Calculated properties

1. MgCd5S2Se4 in R3: DFT-LDA computed maximum bandgap in the neighbourhood of the Fermi energy 0.801 eV, computed highest occupied to lowest unoccupied eigenvalue gap 0.801 eV
2. Li$_{9}$NS$_{3}$ in Pm$\bar{3}$m: hybrid DFT (HSE06) computed maximum bandgap in the neighbourhood of the Fermi energy 3.511 eV, computed highest occupied to lowest unoccupied eigenvalue gap 3.511 eV
3. orthorhombic TiBaO$_{3}$: hybrid DFT (HSE06) computed maximum bandgap in the neighbourhood of the Fermi energy 3.744 eV, computed highest occupied to lowest unoccupied eigenvalue gap 3.744 eV; vs measured: TiBaO3 (perovskite, P4mm): band gap 3.3 eV (approximate)
4. Na2LiScCl6 in R3: r²SCAN50 computed maximum bandgap in the neighbourhood of the Fermi energy 9.015 eV, computed highest occupied to lowest unoccupied eigenvalue gap 9.015 eV
5. HgRbCsTe in F$\bar{4}$3m, neutral rubidium-on-cesium antisite (Rb$_{Cs}$), cell size N$_{atoms}$ = 32: hybrid DFT (HSE06) computed maximum bandgap in the neighbourhood of the Fermi energy 2.551 eV, computed highest occupied to lowest unoccupied eigenvalue gap 2.551 eV
6. TiSi3C4 in P3m1: LDA+SOC computed maximum bandgap in the neighbourhood of the Fermi energy 0.764 eV, computed highest occupied to lowest unoccupied eigenvalue gap 0.764 eV
7. InSb$_{2}$S$_{4}$F, arsenic-for-antimony substitution (As$_{Sb}$) (5-fold site) in a sheet, 1 out of 8: HISS computed maximum bandgap in the neighbourhood of the Fermi energy 2.921 eV, computed highest occupied to lowest unoccupied eigenvalue gap 2.921 eV
8. Ga2TeS, Ge substituting for Ga (next to 1 Ga, 1 S and 2 Te) in a sheet, 1 in 16: DFT (PBEsol) computed maximum bandgap in the neighbourhood of the Fermi energy 1.302 eV, computed highest occupied to lowest unoccupied eigenvalue gap 0.000 eV
9. Mg$_{2}$BaSb$_{2}$ in C2/c, arsenic-for-antimony substitution (As$_{Sb}$), 1 out of 16: HISS computed maximum bandgap in the neighbourhood of the Fermi energy 1.883 eV, computed highest occupied to lowest unoccupied eigenvalue gap 1.883 eV
10. ordered CdS$_{0.125}$Se$_{0.125}$Te$_{0.75}$ in R3m: hybrid DFT (HSE06) computed maximum bandgap in the neighbourhood of the Fermi energy 1.119 eV, computed highest occupied to lowest unoccupied eigenvalue gap 1.119 eV
11. In$_{2}$Sc$_{4}$YN$_{7}$ in C2/m, lutetium-for-scandium substitution (Lu$_{Sc}$) (site 1 of 2), dopant: Lu, 12.5%: hybrid DFT (HSE06) computed maximum bandgap in the neighbourhood of the Fermi energy 1.936 eV, computed highest occupied to lowest unoccupied eigenvalue gap 1.936 eV
12. AlGaZnS$_{4}$ in I$\bar{4}$, copper-for-zinc substitution (Cu$_{Zn}$), 1 out of 5: DFT (PBEsol) computed maximum bandgap in the neighbourhood of the Fermi energy 2.353 eV, computed highest occupied to lowest unoccupied eigenvalue gap 0.000 eV
13. AgAlSSe in I212121, Ga substituting for Al, 1 in 8: BEEF-vdW computed maximum bandgap in the neighbourhood of the Fermi energy 1.616 eV, computed highest occupied to lowest unoccupied eigenvalue gap 1.616 eV
14. InNaK$_{2}$Br$_{4}$ in P2/m, nickel-for-indium substitution (Ni$_{In}$), 1 out of 4: DD-r²SCANH computed maximum bandgap in the neighbourhood of the Fermi energy 4.117 eV, computed highest occupied to lowest unoccupied eigenvalue gap 4.117 eV, total spin moment per cell 1 μB, largest atomic spin magnetic moment 0.982 μB
15. ordered Ga$_{1.5}$Al$_{1.5}$BP$_{4}$ in R3m, selenium-for-phosphorus substitution (Se$_{P}$) (site 1 of 8), 1 out of 24: HSEsol (remark: doubtful: the k-mesh, or the interpolation on it, may be too coarse) computed maximum bandgap in the neighbourhood of the Fermi energy 0.344 eV, computed highest occupied to lowest unoccupied eigenvalue gap 0.000 eV, total spin moment per cell 1 μB, largest atomic spin magnetic moment 0.139 μB
16. TiAg$_{2}$K$_{2}$Se$_{4}$ in C222: hybrid DFT (HSE06) computed maximum bandgap in the neighbourhood of the Fermi energy 2.114 eV, computed highest occupied to lowest unoccupied eigenvalue gap 2.114 eV